DFT-r2SCAN run on Zr4TaC4 (space group #87) finished: ΔEf = -0.86 eV atom⁻¹
DFT-r2SCAN run on LaHfSbO6 (space group #149) finished: r2SCAN electronic dielectric constant = 3.80
DFT-r2SCAN run on V2FeGe (space group #131) finished: atomic volume = 12.8 A^3/atom
HSE06, as a correction to r2SCAN+rVV10 run on Ag2SnSeS2 (100) (space group #36) finished: HSE06-calculated ionization energy (IE) = 5.84 eV, EA (HSE06, most stable surface) = 4.70 eV
the study of a defect in HSE06 (with r2SCAN+rVV10's lattice and size correction) run on YSb3Se6 (space group #11), Y-site Na (Na_Y) finished: HSE06 defect acceptor level above the VBM = 0.17 eV, ionisation energy of the defect's deepest level with respect to the nearer band edge (HSE06) = 0.17 eV
DFT-HSE06 run on ordered Mg0.8Zn0.2O (space group #12) finished: atomic volume = 9.4 A^3/atom
DFT-r2SCAN run on MgCuZn (space group #74) finished: bulk elastic modulus = 92 GPa [expt.: MgCuZn (phase not stated): bulk modulus = 58 GPa]
DFT-r2SCAN run on ordered GaAs0.875P0.125 (space group #216) finished: shear modulus of elasticity = 49 GPa, E = 120 GPa